1. t-HfO₂, -1% isotropic strain within the (001) plane: DFT-PBEsol lattice strain Δd/d0 of the (001) planes 0.449 %
2. CoIn₃ [P4₂/mnm], +1.5% isotropic strain within the (001) plane: DFT-PBEsol lattice strain Δd/d0 of the (001) planes -1.458 %
3. L10 NiFe [P4/mmm], -1.5% biaxial strain in the (001) plane: DFT-PBEsol lattice strain Δd/d0 of the (001) planes 1.434 %
4. Ba₄O₁₂SnZr₃ [P4/mmm], +1% isotropic strain within the (001) plane: DFT-PBEsol lattice strain Δd/d0 of the (001) planes -0.516 %
5. rutile O₂Sn, +2% isotropic strain within the (001) plane: DFT-PBE lattice strain Δd/d0 of the (001) planes -1.247 %
6. tetragonal O₃PbTi [P4mm], -3% isotropic strain within the (001) plane: DFT-PBEsol lattice strain Δd/d0 of the (001) planes 10.54 %
7. ordered Hf₀.₅Zr₀.₅Se₂ [I4̄m2], +1.5% isotropic strain within the (001) plane: DFT-PBEsol lattice strain Δd/d0 of the (001) planes -0.780 %
8. Ca₃Cu₂FeO₆ [P4/mmm], +1% isotropic strain within the (001) plane: DFT-PBEsol lattice strain Δd/d0 of the (001) planes -0.435 %
9. FeNi₃Pt₂ [P4/mmm], -2% isotropic strain within the (001) plane: DFT-PBEsol lattice strain Δd/d0 of the (001) planes 2.561 %
10. ordered Sn₀.₅Ge₀.₅Se₂ [I4̄], -0.75% isotropic strain within the (001) plane: DFT-PBE lattice strain Δd/d0 of the (001) planes 0.775 %
11. Ga7As6Sb [I-4m2], -1.6% biaxial strain in the (001) plane: DFT-PBEsol lattice strain Δd/d0 of the (001) planes 1.435 %
12. tetragonal perovskite O₃RuSr [I4/mcm], -1.6% isotropic strain within the (001) plane: DFT-PBE lattice strain Δd/d0 of the (001) planes 1.399 %